Relaxed structures from a DFT study of these cases:
- a Si dangling bond (backed by three N) with P in place of the Si near the interface of Si3N4 on the polar faces of Al0.25Ga0.75N
- a Si dangling bond (backed by three N) near the interface of Si3N4 on the polar faces of Al0.25Ga0.75N

They can include metastable forms and reference structures, such as a clean host or a free molecule. Learned potentials proposed many of the starting structures, and made any amorphous part.

A periodic cell (Al20Ga55H20N146PSi49, charge +2), relaxed in r2SCAN:
291
Lattice="11.4786 0 0 -0.4415 11.4701 0 -0.3003 -0.2072 23.7841" pbc="T T T"
H 7.258 10.316 0.014
N 10.2 1.201 0.467
N 0.049 6.632 0.542
N 9.174 4.409 0.679
N 6.992 1.98 0.77
N 3.834 2.716 0.831
N 0.751 3.522 0.836
N 6.092 5.028 0.768
N 2.129 8.9 0.834
N 10.565 9.682 0.811
N 4.305 11.082 0.772
N 8.305 7.37 0.919
N 5.245 8.043 0.904
N 1.639 0.422 0.952
N 3.099 5.804 0.958
N 7.468 10.421 0.996
Ga 8.739 2.499 1.251
Ga 10.138 7.861 1.337
Al 9.249 10.967 1.311
Ga 6.542 0.278 1.429
Ga 3.37 0.896 1.446
Al 0.397 1.685 1.359
Ga 5.693 3.187 1.403
Ga 10.951 4.871 1.407
Ga 1.786 7.06 1.388
Al 0.839 10.182 1.414
Ga 2.576 4.085 1.464
Ga 7.839 5.574 1.454
Al 4.776 6.275 1.455
Ga 6.988 8.633 1.547
Ga 3.905 9.332 1.497
N 8.791 2.514 3.249
N 9.228 10.937 3.225
N 0.36 1.753 3.268
N 10.966 4.845 3.312
N 10.105 7.843 3.289
N 0.863 10.08 3.318
N 6.528 0.207 3.368
N 3.489 0.955 3.383
N 5.663 3.319 3.354
N 2.577 4.06 3.403
N 7.825 5.546 3.37
N 4.82 6.327 3.368
N 1.739 7.112 3.369
N 6.948 8.613 3.45
N 3.898 9.322 3.417
Ga 1.684 0.445 3.931
Ga 10.097 1.239 3.943
Ga 6.999 2.012 3.939
Al 3.043 5.829 3.94
Ga 10.547 9.651 3.931
Ga 3.905 2.754 3.992
Ga 0.804 3.517 3.971
Ga 9.201 4.285 3.956
Al 6.088 5.055 3.977
Ga -0.034 6.609 3.995
Ga 8.333 7.343 3.98
Al 5.216 8.08 4.016
Al 2.139 8.86 3.999
Ga 7.457 10.434 3.971
Ga 4.346 11.143 4.037
N 1.694 0.46 5.896
N 10.098 1.227 5.892
N 6.988 1.957 5.904
N 3.894 2.751 5.931
N 0.776 3.543 5.921
N 9.252 4.299 5.902
N 6.104 5.042 5.86
N 2.997 5.843 5.856
N -0.03 6.558 5.942
N 8.336 7.359 5.913
N 5.19 8.128 5.893
N 2.163 8.852 5.898
N 10.537 9.651 5.88
N 7.423 10.455 5.92
N 4.368 11.129 5.985
Al 6.548 0.212 6.532
Ga 8.762 2.498 6.514
Ga 5.669 3.258 6.536
Ga 2.569 4.05 6.528
Al 10.982 4.801 6.524
Ga 7.874 5.557 6.498
Ga 4.774 6.32 6.522
Al 1.72 7.096 6.497
Ga 10.113 7.873 6.532
Ga 6.977 8.642 6.504
Al 3.892 9.365 6.526
Ga 9.212 10.915 6.541
Ga 3.453 0.963 6.566
Ga 0.384 1.736 6.562
Ga 0.831 10.144 6.553
N 6.536 0.213 8.436
N 10.992 4.79 8.421
N 7.826 5.552 8.434
N 1.725 7.095 8.387
N 6.944 8.623 8.448
N 3.92 9.328 8.416
N 3.421 1.001 8.53
N 0.418 1.699 8.534
N 8.758 2.5 8.456
N 5.629 3.281 8.495
N 2.61 4.005 8.49
N 4.825 6.314 8.482
N 10.106 7.909 8.474
N 0.847 10.192 8.528
N 9.213 10.914 8.493
Ga 9.198 4.31 9.025
Al 6.106 5.031 9.045
Ga -0.041 6.602 9.027
Ga 8.314 7.359 9.011
Al 5.221 8.09 9.027
Ga 10.088 1.234 9.109
Ga 6.981 1.994 9.086
Al 3.897 2.755 9.101
Ga 0.839 3.516 9.131
Ga 3.019 5.814 9.089
Ga 2.152 8.857 9.112
Ga 7.429 10.405 9.076
Ga 4.308 11.133 9.061
Al 1.718 0.454 9.173
Ga 10.558 9.691 9.184
N 6.127 5 10.944
N 8.341 7.381 10.925
N 5.208 8.085 10.919
N 3.901 2.763 11.011
N 9.191 4.311 10.952
N 2.963 5.839 11.049
N -0.021 6.642 10.954
N 7.433 10.407 11.041
N 4.26 11.047 11.007
N 1.69 0.457 11.11
N 10.071 1.295 11.057
N 7.038 1.975 11.064
N 0.817 3.497 11.139
N 2.175 8.802 11.086
N 10.557 9.752 11.21
Ga 10.961 4.867 11.519
Ga 4.785 6.272 11.543
Ga 6.467 0.159 11.575
Al 8.785 2.575 11.573
Ga 5.675 3.228 11.614
Ga 7.86 5.619 11.567
Ga 10.094 7.901 11.595
Ga 6.981 8.597 11.556
Al 3.923 9.266 11.6
Ga 3.483 0.964 11.707
Al 0.349 1.71 11.66
Al 1.663 7.069 11.675
Ga 9.132 11.023 11.744
Ga 2.602 4.053 11.763
Ga 0.937 10.116 11.857
H 0.225 1.537 13.244
H 3.79 1.142 13.299
N 6.098 -0.015 13.41
N 8.93 2.944 13.384
N 10.775 5.202 13.453
N 8.057 5.771 13.494
N 5.002 6.105 13.453
N 9.979 7.811 13.497
N 6.968 8.285 13.452
N 1.388 7.133 13.564
N 4.044 8.686 13.56
N 5.578 3.138 13.735
N 2.967 4.268 13.678
N 9.022 -0.005 13.801
N 1.557 9.819 13.822
H 6.556 3.376 13.941
H -0.034 4.534 13.861
Si 9.131 4.562 13.927
H 4.25 9.623 13.948
Si 8.38 7.413 14.002
Si 5.476 7.625 14.04
Si -0.231 6.834 14.119
Si 4.588 4.647 14.217
H 0.44 2.672 14.293
Si 2.373 8.342 14.32
H 9.323 10.97 14.347
Si 5.598 1.326 14.411
Si 6.959 11.174 14.474
Si 8.831 1.715 14.556
N 0.54 3.406 15.013
N 7.249 1.374 15.131
Si 2.147 3.931 15.144
Si 0.882 10.602 15.11
N 1.52 0.809 15.37
N 10.658 10.657 15.537
N 9.179 4.327 15.601
N 3.334 2.775 15.737
N 8.45 7.845 15.717
N 4.649 0.483 15.758
N 10.082 1.848 15.77
N 5.674 7.652 15.753
N 6.579 10.174 15.783
N 4.726 4.84 15.949
N -0.403 6.793 15.883
Si 10.594 3.471 16.024
N 2.795 8.051 16.016
Si -0.113 0.819 16.128
Si 3.019 1.179 16.123
H 8.999 5.129 16.188
N 1.952 5.273 16.269
Si 7.021 8.584 16.284
Si 4.364 7.942 16.747
Si 4.565 3.355 16.84
Si 9.789 7.599 16.751
N 1.268 10.032 16.759
Si 5.264 10.875 16.766
H 6.434 2.06 16.905
Si 0.494 5.77 17.012
Si 3.458 5.409 17.056
Si -0.383 10.213 17.156
N 4.236 9.591 17.381
N 11.061 4.232 17.464
Si 2.498 9.177 17.451
N 5.712 2.365 17.567
N 2.598 1.357 17.779
N 10.283 8.924 17.8
N -0.159 0.336 17.862
N 6.856 0.127 18.021
N 9.371 6.456 17.989
N 4.062 6.712 17.954
N 7.08 8.773 17.996
N 3.515 4.007 18.054
H 1.989 0.641 18.15
H 8.766 2.161 18.423
N 0.59 6.756 18.452
P 7.901 6.018 18.596
Si 7.372 10.369 18.729
Si 2.676 2.731 18.791
Si 10.085 3.898 18.9
Si 5.925 1.281 19.001
N 9.614 2.235 18.983
N 8.356 4.514 19.187
N 2.109 8.851 19.189
Si 10.348 0.708 19.278
Si 10.578 6.514 19.267
N 8.974 10.685 19.363
Si 6.504 8.127 19.543
Si 10.105 9.315 19.5
Si 4.275 6.293 19.671
N 4.994 -0.053 19.808
N 1.305 3.035 19.817
Si 1.608 7.276 19.794
N 10.929 4.974 19.948
N 3.823 2.303 19.969
N 5.425 4.917 20.011
N 2.566 5.863 20.12
N 7.549 6.859 20.05
N 4.912 7.917 20.131
N 6.412 2.511 20.201
N 9.898 7.784 20.186
N 6.648 9.747 20.166
N 2.142 0.325 20.347
Si 7.095 4.088 20.293
Si 1.72 10.069 20.43
Si 1.14 4.656 20.478
N -0.03 9.891 20.461
Si 3.777 0.739 20.646
Si 4.894 3.375 20.613
Si 4.789 9.742 20.655
Si 1.124 1.597 20.903
N 10.981 0.948 20.986
H -0.389 10.71 20.972
N 0.7 7.365 21.408
Si 8.725 7.361 21.36
H 0.176 8.241 21.386
N 3.141 9.888 21.518
Si 7.251 10.099 21.77
N 8.367 0.279 22.018
N 7.351 4.35 22.024
N 0.79 4.829 22.189
N 9.564 6.026 22.222
N 8.173 8.724 22.168
N 4.072 0.946 22.323
N 4.51 3.65 22.264
N 5.53 10.152 22.254
H 7.573 0.805 22.407
Si 9.805 1.258 22.382
N 1.665 2.291 22.391
N 10.109 3.041 22.374
H 5.457 6.141 22.389
Si -0.144 6.241 22.522
Si 8.96 4.401 22.698
Si 5.763 4.757 22.808
Si 4.052 10.833 22.812
Si 3.423 2.412 22.899
Si 0.369 3.348 22.9
H 1.905 8.669 23.597
H 10.227 9.454 23.571
H 7.934 7.315 23.693
H 4.976 7.896 23.668

A periodic cell (Al20Ga55H20N146PSi49, charge +2), relaxed in r2SCAN:
291
Lattice="11.4786 0 0 -0.4415 11.4701 0 -0.3003 -0.2072 23.7841" pbc="T T T"
H 7.247 10.316 0.009
N 10.172 1.202 0.464
N 0.017 6.645 0.548
N 9.144 4.412 0.665
N 6.964 1.979 0.76
N 0.722 3.516 0.843
N 6.066 5.026 0.789
N 2.107 8.901 0.844
N 10.543 9.686 0.819
N 4.286 11.079 0.776
N 1.615 0.419 0.914
N 3.796 2.707 0.853
N 3.079 5.808 0.934
N 8.285 7.371 0.917
N 5.223 8.042 0.913
N 7.451 10.419 0.992
Ga 8.706 2.5 1.26
Al 9.229 10.967 1.322
Ga 6.522 0.279 1.433
Al 0.386 1.673 1.367
Ga 5.665 3.18 1.417
Ga 10.922 4.867 1.413
Ga 1.781 7.055 1.398
Ga 10.116 7.871 1.355
Al 0.824 10.194 1.419
Ga 3.331 0.885 1.458
Ga 2.558 4.107 1.477
Ga 7.813 5.575 1.463
Al 4.735 6.274 1.471
Ga 3.884 9.331 1.506
Ga 6.964 8.633 1.552
N 8.774 2.517 3.249
N 9.213 10.94 3.229
N 0.346 1.753 3.272
N 10.948 4.847 3.313
N 10.088 7.846 3.297
N 0.849 10.082 3.323
N 6.515 0.208 3.37
N 3.474 0.952 3.391
N 5.648 3.318 3.361
N 2.56 4.06 3.412
N 7.812 5.548 3.374
N 4.806 6.329 3.38
N 1.722 7.114 3.378
N 3.885 9.322 3.424
N 6.935 8.614 3.452
Ga 1.67 0.446 3.942
Ga 10.084 1.242 3.949
Ga 6.983 2.012 3.947
Al 3.027 5.831 3.947
Ga 10.536 9.655 3.94
Ga 3.887 2.753 3.999
Ga 0.79 3.517 3.977
Ga 9.187 4.287 3.964
Al 6.072 5.057 3.984
Ga -0.047 6.611 4.002
Ga 8.318 7.345 3.989
Al 5.203 8.08 4.024
Al 2.124 8.861 4.006
Ga 7.443 10.435 3.978
Ga 4.332 11.144 4.044
N 1.687 0.462 5.903
N 10.091 1.23 5.896
N 6.983 1.958 5.908
N 3.889 2.752 5.936
N 0.767 3.545 5.926
N 9.246 4.301 5.906
N 6.1 5.044 5.864
N 2.991 5.846 5.861
N -0.038 6.56 5.947
N 8.329 7.361 5.918
N 5.186 8.131 5.899
N 2.157 8.856 5.904
N 10.531 9.654 5.886
N 7.417 10.457 5.924
N 4.364 11.131 5.99
Al 6.543 0.214 6.539
Ga 8.757 2.5 6.52
Ga 5.665 3.26 6.541
Ga 2.563 4.052 6.532
Al 10.977 4.804 6.531
Ga 7.868 5.559 6.505
Ga 4.77 6.322 6.526
Al 1.715 7.099 6.5
Ga 10.106 7.876 6.539
Ga 6.971 8.645 6.512
Al 3.888 9.367 6.532
Ga 9.206 10.919 6.548
Ga 3.449 0.965 6.571
Ga 0.378 1.74 6.568
Ga 0.826 10.147 6.56
N 6.54 0.216 8.442
N 10.993 4.793 8.427
N 7.83 5.556 8.439
N 1.726 7.1 8.387
N 3.924 9.331 8.422
N 3.426 1.002 8.532
N 0.421 1.702 8.539
N 8.761 2.504 8.46
N 5.636 3.284 8.497
N 2.614 4.008 8.491
N 4.83 6.318 8.483
N 10.106 7.914 8.48
N 6.948 8.626 8.455
N 0.849 10.196 8.533
N 9.215 10.919 8.498
Ga 9.2 4.312 9.034
Ga -0.038 6.607 9.029
Ga 8.316 7.36 9.022
Al 5.226 8.093 9.034
Ga 10.091 1.239 9.115
Ga 6.987 1.998 9.095
Al 3.904 2.758 9.099
Ga 0.845 3.519 9.135
Al 6.111 5.035 9.051
Ga 3.023 5.819 9.088
Ga 2.156 8.859 9.115
Ga 7.433 10.408 9.084
Ga 4.313 11.136 9.066
Al 1.724 0.458 9.175
Ga 10.561 9.696 9.188
N 6.137 5.004 10.946
N 8.348 7.379 10.937
N 5.221 8.091 10.925
N 3.917 2.764 11.001
N 9.2 4.312 10.961
N 2.974 5.848 11.038
N -0.012 6.65 10.955
N 7.445 10.41 11.048
N 4.273 11.052 11.012
N 1.709 0.463 11.115
N 10.081 1.301 11.062
N 7.054 1.978 11.07
N 0.829 3.5 11.141
N 2.187 8.809 11.087
N 10.568 9.76 11.213
Ga 10.973 4.872 11.512
Ga 4.792 6.275 11.55
Ga 6.482 0.163 11.583
Al 8.797 2.58 11.589
Ga 5.686 3.231 11.617
Ga 7.867 5.615 11.585
Ga 10.103 7.909 11.596
Ga 6.992 8.601 11.565
Al 3.936 9.27 11.602
Ga 3.504 0.976 11.7
Al 0.363 1.713 11.658
Al 1.678 7.074 11.671
Ga 9.143 11.03 11.746
Ga 2.623 4.062 11.761
Ga 0.951 10.122 11.855
H 0.234 1.503 13.237
H 3.868 1.168 13.307
N 6.107 -0.022 13.415
N 8.957 2.953 13.405
N 10.799 5.216 13.444
N 8.078 5.762 13.516
N 5.032 6.114 13.453
N 9.99 7.829 13.502
N 6.989 8.292 13.466
N 3.018 4.263 13.629
N 1.4 7.152 13.557
N 4.065 8.692 13.565
N 5.612 3.142 13.711
N 9.029 0.011 13.814
H 0.006 4.553 13.839
N 1.588 9.833 13.817
H 6.59 3.366 13.928
Si 9.168 4.572 13.945
H 4.272 9.632 13.945
Si 8.395 7.405 13.992
Si 5.495 7.622 14.035
Si -0.215 6.848 14.09
H 0.501 2.654 14.209
Si 4.615 4.646 14.19
Si 2.393 8.348 14.308
H 9.326 10.972 14.346
Si 5.572 1.327 14.391
Si 6.965 11.193 14.482
Si 8.839 1.728 14.578
N 0.606 3.392 14.925
N 7.248 1.385 15.139
Si 2.221 3.907 15.066
Si 0.893 10.589 15.103
N 1.517 0.791 15.382
N 10.663 10.624 15.529
N 9.293 4.336 15.621
N 3.374 2.729 15.7
N 8.457 7.825 15.722
N 4.648 0.448 15.763
N 10.125 1.852 15.782
N 5.687 7.646 15.759
N 6.596 10.182 15.793
N 4.778 4.805 15.941
N -0.381 6.791 15.871
Si 10.709 3.462 15.973
N 2.812 8.065 16.017
Si -0.105 0.782 16.125
Si 3.023 1.166 16.121
N 2.051 5.313 16.162
H 9.086 5.088 16.257
Si 7.03 8.59 16.266
Si 9.798 7.577 16.725
Si 4.374 7.94 16.748
Si 4.553 3.319 16.816
N 1.268 10.011 16.759
Si 5.264 10.869 16.761
H 6.414 2.037 16.902
Si 0.62 5.811 16.928
Si 3.516 5.388 17.016
Si -0.382 10.166 17.14
N -0.146 4.215 17.375
Si 2.515 9.178 17.439
N 4.254 9.58 17.41
N 5.701 2.349 17.575
N 2.595 1.341 17.786
N 10.272 8.88 17.791
N -0.164 0.274 17.862
N 6.854 0.121 18.029
N 3.489 3.997 18.034
N 9.351 6.362 17.96
N 4.087 6.692 17.954
N 7.086 8.751 17.991
H 2.069 0.589 18.205
H 9.139 2.461 18.285
N 0.625 6.778 18.397
Si 2.635 2.738 18.741
Si 7.365 10.361 18.714
Si 11.034 3.59 18.926
P 8.133 5.932 18.884
Si 5.925 1.279 18.992
N 9.885 2.308 18.958
N 8.011 4.421 19.075
Si 10.641 6.479 19.223
N 2.11 8.857 19.19
Si 10.357 0.667 19.269
N 8.961 10.66 19.358
Si 6.457 8.16 19.517
Si 10.092 9.281 19.487
N 1.114 3.052 19.718
Si 4.252 6.306 19.682
N 4.936 0.002 19.794
Si 1.597 7.301 19.787
N -0.443 4.983 19.922
N 7.484 6.86 20.032
N 3.555 2.386 20.109
N 5.295 4.931 20.084
N 9.889 7.726 20.137
N 4.888 7.927 20.136
N 6.612 9.765 20.149
N 6.227 2.51 20.233
N 2.552 5.885 20.151
Si 6.892 4.091 20.317
N 2.096 0.3 20.358
Si 1.699 10.052 20.439
N -0.054 9.853 20.459
Si 1.202 4.758 20.586
Si 4.752 9.776 20.65
Si 3.719 0.772 20.66
Si 4.734 3.395 20.655
Si 1.078 1.534 20.947
N 10.946 0.905 21.008
H -0.423 10.658 20.983
N 0.686 7.364 21.402
Si 8.756 7.388 21.371
H 0.153 8.236 21.369
N 3.122 9.892 21.518
Si 7.223 10.122 21.753
N 8.331 0.297 22.004
N 7.297 4.359 22.015
N 8.178 8.752 22.121
N 9.546 6.016 22.19
N 5.508 10.176 22.238
N 4.027 0.949 22.333
N 4.44 3.672 22.316
N 0.783 4.848 22.251
H 7.54 0.812 22.415
Si 9.773 1.255 22.402
N 1.627 2.327 22.356
N 10.085 3.043 22.361
H 5.42 6.154 22.422
Si -0.163 6.259 22.551
Si 8.916 4.391 22.686
Si 5.71 4.767 22.838
Si 4.027 10.842 22.823
Si 3.385 2.413 22.929
Si 0.328 3.349 22.916
H 1.888 8.672 23.608
H 10.219 9.464 23.579
H 7.911 7.298 23.692
H 4.945 7.883 23.677

A periodic cell (Al20Ga55H20N146PSi49, charge +1, net moment 1 μB), relaxed in r2SCAN:
291
Lattice="11.4786 0 0 -0.4415 11.4701 0 -0.3003 -0.2072 23.7841" pbc="T T T"
H 7.269 10.319 0.017
N 10.199 1.201 0.47
N 0.049 6.633 0.541
N 9.174 4.41 0.681
N 6.993 1.98 0.769
N 3.834 2.715 0.833
N 0.753 3.521 0.838
N 6.092 5.027 0.77
N 2.128 8.9 0.84
N 10.566 9.682 0.817
N 4.307 11.08 0.775
N 1.638 0.417 0.933
N 3.105 5.806 0.931
N 8.307 7.37 0.922
N 5.247 8.043 0.909
N 7.471 10.422 1
Ga 8.739 2.497 1.253
Ga 10.143 7.861 1.339
Al 9.252 10.968 1.316
Ga 6.541 0.28 1.428
Ga 3.359 0.894 1.442
Al 0.409 1.677 1.358
Ga 5.692 3.185 1.403
Ga 10.955 4.869 1.407
Ga 1.801 7.051 1.383
Al 0.844 10.191 1.416
Ga 2.585 4.101 1.461
Ga 7.836 5.574 1.455
Al 4.762 6.272 1.455
Ga 6.988 8.633 1.548
Ga 3.905 9.331 1.499
N 9.23 10.938 3.229
N 0.361 1.755 3.269
N 8.792 2.516 3.252
N 10.967 4.846 3.313
N 10.106 7.844 3.292
N 0.864 10.079 3.323
N 6.53 0.208 3.37
N 3.492 0.956 3.383
N 5.665 3.321 3.355
N 2.578 4.059 3.404
N 7.827 5.548 3.371
N 4.824 6.329 3.372
N 1.739 7.113 3.372
N 3.899 9.322 3.421
N 6.95 8.614 3.452
Ga 1.686 0.446 3.927
Ga 10.101 1.242 3.944
Ga 6.999 2.014 3.938
Al 3.044 5.83 3.934
Ga 10.55 9.652 3.933
Ga 3.904 2.755 3.991
Ga 0.808 3.518 3.97
Ga 9.204 4.287 3.957
Al 6.088 5.057 3.978
Ga -0.03 6.61 3.996
Ga 8.334 7.344 3.981
Al 5.218 8.079 4.017
Al 2.139 8.858 3.999
Ga 7.458 10.436 3.972
Ga 4.346 11.145 4.037
N 1.695 0.462 5.896
N 10.099 1.229 5.895
N 6.989 1.959 5.904
N 3.897 2.752 5.931
N 0.776 3.545 5.922
N 9.254 4.301 5.903
N 6.107 5.044 5.861
N 2.999 5.845 5.854
N -0.029 6.56 5.944
N 8.338 7.361 5.914
N 5.192 8.131 5.895
N 2.165 8.854 5.9
N 10.538 9.653 5.883
N 7.424 10.457 5.922
N 4.37 11.131 5.986
Al 6.549 0.214 6.534
Ga 8.764 2.5 6.516
Ga 5.671 3.26 6.537
Ga 2.571 4.052 6.527
Al 10.984 4.803 6.526
Ga 7.875 5.559 6.5
Ga 4.775 6.321 6.522
Al 1.722 7.098 6.497
Ga 10.115 7.875 6.535
Ga 6.978 8.644 6.507
Al 3.894 9.367 6.527
Ga 9.213 10.917 6.544
Ga 3.455 0.966 6.566
Ga 0.387 1.739 6.562
Ga 0.834 10.147 6.555
N 6.538 0.216 8.437
N 10.993 4.793 8.422
N 7.828 5.555 8.435
N 1.726 7.099 8.386
N 3.922 9.331 8.417
N 3.423 1.004 8.529
N 0.42 1.701 8.534
N 8.759 2.503 8.457
N 5.632 3.285 8.494
N 2.612 4.008 8.488
N 4.828 6.317 8.48
N 10.108 7.913 8.477
N 6.946 8.626 8.45
N 0.849 10.195 8.529
N 9.214 10.916 8.496
Ga 9.2 4.313 9.03
Al 6.108 5.034 9.049
Ga -0.038 6.605 9.03
Ga 8.316 7.362 9.017
Al 5.223 8.092 9.032
Ga 10.09 1.237 9.112
Ga 6.982 1.998 9.092
Al 3.899 2.759 9.104
Ga 0.843 3.519 9.134
Ga 3.021 5.817 9.091
Ga 2.155 8.859 9.117
Ga 7.43 10.408 9.082
Ga 4.31 11.136 9.064
Al 1.721 0.457 9.175
Ga 10.561 9.694 9.19
N 6.128 5.004 10.943
N 8.343 7.384 10.928
N 5.211 8.09 10.921
N 3.903 2.768 11.006
N 9.193 4.314 10.955
N 2.963 5.845 11.041
N -0.018 6.646 10.955
N 7.433 10.411 11.045
N 4.261 11.051 11.007
N 1.694 0.461 11.11
N 10.071 1.297 11.058
N 7.039 1.98 11.065
N 0.817 3.499 11.136
N 2.178 8.808 11.088
N 10.56 9.757 11.213
Ga 10.965 4.87 11.523
Ga 6.467 0.165 11.583
Al 8.786 2.579 11.577
Ga 5.673 3.233 11.626
Ga 7.859 5.621 11.576
Ga 4.782 6.274 11.552
Ga 10.098 7.905 11.603
Ga 6.983 8.599 11.564
Al 3.928 9.27 11.607
Ga 3.487 0.974 11.707
Al 0.352 1.713 11.66
Al 1.668 7.072 11.68
Ga 2.602 4.061 11.779
Ga 9.132 11.027 11.75
Ga 0.943 10.12 11.867
H 0.224 1.524 13.24
H 3.799 1.149 13.301
N 6.086 -0.014 13.413
N 8.937 2.944 13.387
N 10.786 5.205 13.456
N 8.067 5.77 13.496
N 5.003 6.109 13.452
N 9.985 7.822 13.503
N 6.974 8.285 13.457
N 1.387 7.151 13.56
N 4.051 8.692 13.564
N 5.571 3.144 13.719
N 2.95 4.275 13.658
N 9.013 0 13.805
N 1.569 9.833 13.825
H 6.543 3.386 13.944
H -0.019 4.539 13.865
Si 9.139 4.565 13.926
Si 8.387 7.411 13.999
Si 5.481 7.616 14.039
H 4.258 9.629 13.951
Si -0.223 6.843 14.114
Si 4.557 4.653 14.203
H 0.44 2.657 14.289
Si 2.377 8.347 14.318
Si 5.567 1.33 14.413
H 9.31 10.972 14.351
Si 6.946 11.185 14.477
Si 8.819 1.72 14.562
N 0.549 3.389 15.008
N 7.235 1.383 15.131
Si 2.172 3.898 15.116
Si 0.885 10.604 15.114
N 1.511 0.807 15.379
N 10.658 10.648 15.542
N 9.192 4.326 15.601
N 3.362 2.736 15.71
N 8.454 7.844 15.72
N 4.642 0.455 15.765
N 10.077 1.843 15.775
N 5.681 7.647 15.756
N 6.581 10.178 15.785
N 4.715 4.831 15.94
N -0.4 6.792 15.884
Si 10.608 3.463 16.012
N 2.797 8.051 16.017
Si -0.115 0.814 16.13
Si 3.013 1.175 16.14
H 9.029 5.133 16.184
N 1.956 5.257 16.25
Si 7.023 8.589 16.277
Si 9.798 7.608 16.742
Si 4.365 7.931 16.747
Si 4.542 3.339 16.829
N 1.273 10.03 16.764
Si 5.259 10.866 16.767
H 6.413 2.048 16.897
Si 3.456 5.39 17.047
Si 0.513 5.766 16.997
Si -0.377 10.209 17.16
N 4.245 9.575 17.394
N 11.07 4.229 17.455
Si 2.506 9.173 17.45
N 5.704 2.362 17.569
N 2.589 1.35 17.791
N 10.29 8.918 17.805
N -0.166 0.329 17.866
N 6.857 0.121 18.024
N 9.378 6.453 17.983
N 4.067 6.697 17.952
N 7.085 8.761 17.995
N 3.504 4.004 18.055
H 2.034 0.614 18.2
H 8.778 2.163 18.414
N 0.604 6.752 18.445
P 7.984 6.015 18.683
Si 7.373 10.364 18.727
Si 2.67 2.733 18.785
Si 10.127 3.88 18.891
Si 5.925 1.282 18.996
N 9.62 2.232 18.984
N 8.357 4.508 19.198
N 2.111 8.849 19.193
Si 10.35 0.7 19.282
Si 10.603 6.522 19.271
N 8.972 10.678 19.369
Si 6.487 8.137 19.537
Si 10.106 9.311 19.505
Si 4.274 6.277 19.668
N 4.986 -0.052 19.809
N 1.287 3.032 19.811
Si 1.618 7.273 19.797
N 10.931 4.976 19.942
N 3.799 2.308 19.985
N 5.425 4.911 20.019
N 7.523 6.853 20.046
N 2.567 5.858 20.127
N 4.906 7.91 20.132
N 6.405 2.501 20.208
N 9.89 7.778 20.18
N 6.643 9.747 20.163
Si 7.073 4.077 20.305
N 2.139 0.319 20.362
Si 1.719 10.066 20.436
Si 1.143 4.652 20.482
N -0.031 9.887 20.464
Si 4.883 3.372 20.612
Si 3.774 0.744 20.65
Si 4.779 9.746 20.656
Si 1.124 1.598 20.905
N 10.979 0.945 20.989
H -0.386 10.71 20.969
N 0.7 7.36 21.402
Si 8.733 7.368 21.366
H 0.176 8.236 21.377
N 3.14 9.88 21.525
Si 7.246 10.097 21.768
N 8.367 0.273 22.021
N 7.351 4.349 22.027
N 0.781 4.827 22.186
N 9.56 6.025 22.218
N 8.168 8.722 22.166
N 4.073 0.944 22.327
N 4.508 3.651 22.266
N 5.528 10.151 22.253
H 7.574 0.801 22.409
Si 9.805 1.255 22.386
N 1.667 2.299 22.387
N 10.107 3.038 22.375
H 5.463 6.143 22.392
Si -0.143 6.241 22.522
Si 8.96 4.398 22.701
Si 5.757 4.757 22.81
Si 4.049 10.832 22.816
Si 3.422 2.412 22.901
Si 0.372 3.347 22.903
H 1.907 8.674 23.604
H 10.236 9.459 23.577
H 7.936 7.315 23.697
H 4.974 7.893 23.673
